compound & space group & system & theory & remark & result \\
\hline
m-Hf0.5Zr0.5O2 (110) slab in vacuum (P21/c, 8 cation layers) & - & Hf/Zr/Hf/Zr plane sequence, 3 substitutional NH on O sites per side per 38 Å² cell & r2SCAN+rVV10 & not checked against measurements & ⟨q_Bader⟩ of cations in cation layer 1 (surface layer = 1, average of both faces) 2.50 e; ⟨q_Bader⟩ of cations in cation layer 2 (surface layer = 1, average of both faces) 2.59 e; ⟨q_Bader⟩ of cations in cation layer 3 (surface layer = 1, average of both faces) 2.65 e; ⟨q_Bader⟩ of cations in cation layer 4 (surface layer = 1, average of both faces) 2.66 e \\
AlZrNi2 & Fm-3m, No. 225 & - & r2SCAN & not checked against measurements; the lattice has imaginary phonons at 295 K in one or more functionals & Zr-s fraction of the projected DOS at the Fermi energy 1 %; Zr d-state weight in the summed PDOS at EF 27 %; Al-s fraction of the projected DOS at the Fermi energy 1 %; percentage Al p character of the projected density of states at the Fermi level 14 %; Ni-s fraction of the projected DOS at the Fermi energy 3 %; percentage Ni p character of the projected density of states at the Fermi level 2 % \\
FeI⁺ → I⁺ + Fe (gas phase) & - & - & ωB97M-V//ωB97X-D3(BJ) & not checked against measurements; includes a large, rough spin-orbit shift & ΔE_diss(0 K) 4.74 eV \\
hydrogenated amorphous silicon carbonitride (SiCN:H) with 39% H (modelled as Si36N22C28H54) & - & reaction Si-CH3 + H2S → Si-SH + CH4 of one molecule with one Si-CH3 bond, at one 1.87 Å bond picked for a low product, with the attacked Si bonded to 2 N and 2 C, and the leaving C to 3 H and 1 Si at angles of 109°, 110° and 114° to the bond & PBE0-D3(BJ) on r2SCAN+rVV10 geometries & the same calculation in r2SCAN+rVV10 missed its lab check on reaction energies; the glass is a bond-switching model & reaction energy ΔE (from the isolated molecule and bare glass, byproduct released as gas, negative if favorable) -1.07 eV \\
surface reaction CH3C(CH)OH_ads → CH3C(CH)O_ads + H_ads on single-crystal Mo(110) & - & - & RPBE//rev-vdW-DF2 & not checked against measurements & ΔE of reaction with adsorbates at infinite separation -0.94 eV \\
the gas-phase reaction SiBr(CH3)3 → SiBr(CH3)2 + CH3 & - & - & PBE0-D3(BJ) & not checked against measurements & ΔHr(T = 298 K) 371.6 kJ mol⁻¹; reaction entropy at 298 K and 1 bar 173 J/(mol K) \\
ordered Ge0.25Si0.75 & P-4m2, No. 115 & Ru_i, alloy with ordered site occupancies, growth conditions best suited to forming the defect, μ_Ru − μ_Ru(elemental) = -1.7 eV & r2SCAN with HSE06 band edges & a lower state may be missing; not checked against measurements & defect formation energy of the +1 charge state for EF at the valence band edge 3.27 eV; defect formation energy of the 0 charge state for EF at the valence band edge 3.49 eV; defect formation energy of the -2 charge state for EF at the valence band edge 5.85 eV; defect formation energy at mid-gap 3.49 eV \\
H-saturated Si(100)-(2×1) dimer surface, one H per dimer atom & - & reaction Si-H* + Ti(NMe2)4 → Si-Ti(NMe2)3* + HNMe2 (ligand exchange on a hydrogen-ended surface), cell cross-section 1.18 nm² parallel to the surface & rev-vdW-DF2//r2SCAN+rVV10 & not checked against measurements & E_ads of the unreacted molecule (negative = bound) -0.61 eV; E(separated products) − E(separated reactants) -0.08 eV; reaction energy from separated reactants to adsorbed products, before desorption -0.25 eV; energy needed to release the adsorbed product into the gas phase 0.17 eV \\
CsCl-type RuAl Σ3 (112)[1-10] symmetric tilt boundary with Zn replacing Ru & - & GB solute coverage = 1.15 atoms nm⁻² & r2SCAN & - & minimum Zn–Ru separation 2.58 Å; minimum Zn–Al separation 2.61 Å; Bader charge of the Zn solute -0.23 e; extra boundary-normal displacement of the grains compared with the clean boundary (positive = expansion) 0.00 Å \\
AlMe3 adsorbed on bare Cu2O(111) & - & coverage 0.81 per nm², intact & r2SCAN+rVV10 & at best metastable, as a reacted form is lower in r2SCAN+rVV10 & net Bader charge of the adsorbate 0.33 e; adsorption-induced change in vacuum level, ΔE_vac -0.03 eV \\
the gas-phase reaction La(OtBu)3 → La(OH)(OtBu)2 + Me2C=CH2 & - & - & ωB97M(2)//PBE0-D3(BJ) & not checked against measurements & 298 K reaction enthalpy 71.1 kJ mol⁻¹ \\
the gas-phase dissociation ZrCl2(NEt2)⁺ (rearranged) → ZrCl(NEt2) + Cl⁺ & - & - & ωB97M-V//ωB97X-D3(BJ) & not checked against measurements; a ground state's spin is unsure & ΔE_diss(0 K) 11.96 eV \\
amorphous indium-gallium oxide (1:1 In:Ga) & - & O atom (neighbours Ga at 2.10 Å (which has 4 O), In at 2.13 Å (6 O), In at 2.28 Å (5 O), In at 2.29 Å (7 O); 3.08 Å from the defect) at an O vacancy (charge +1; the missing O was bonded to 1 In and 2 Ga; nearest metals Ga at 1.7 Å, Ga at 1.7 Å, In at 2.6 Å, In at 3.6 Å and In at 3.9 Å) & LAK on r2SCAN geometries & a learned potential made the glass; this form is never the stable one in HSE06 & s-channel spin population in the atom's projector augmented-wave sphere 0.005 electrons; p-projected spin density integrated over the atomic PAW sphere 0.053 electrons \\
InGaZnO4 (amorphous) & - & O atom (bonded to 1 Ga and 2 Zn; to 1 In, 1 Ga and 2 Zn without the defect; 2.25 Å from the defect) at interstitial H (charge -1; as a hydroxyl; nearest metals Zn at 2.4 Å, Ga at 2.6 Å, In at 2.6 Å, In at 2.9 Å and Zn at 3.2 Å) & r2SCAN & such values missed their lab check; a learned potential made the glass; it may ionize in a larger cell; metals trap two of the electrons, and in HSE06 such forms are almost never as stable as charge +1; includes a lasting rearrangement of the glass & electric quadrupole coupling constant C_Q of the O-17 nucleus 3.54 MHz; asymmetry parameter η of the electric field gradient tensor 0.69 \\
bilayer of WSSe (Se-W-S from the bottom) on MoSe2 with its upper layer shifted 5/12 of the cell's long diagonal from AbA AcA stacking & - & sites lettered from the bottom, anions in capitals, strained to a common lattice, AbA BaB is at 1/3 & r2SCAN+rVV10 & not checked against measurements & total energy minus that of the AbA BaB stacking sequence 10.48 meV per unit cell; vertical distance between the nearest atomic planes of adjacent layers 3.340 Å; dipole potential step (upper vacuum relative to lower vacuum) -672.0 mV \\
lone hafnium atom on a free-standing one-layer 1H-MoSe2 membrane with one vacant Se column (two Se atoms missing) & - & - & HSE06+rVV10 on r2SCAN+rVV10 geometries & not checked against measurements; leaving the opening costs more & Eb for penetration through the sheet, from the landing site 1.95 eV \\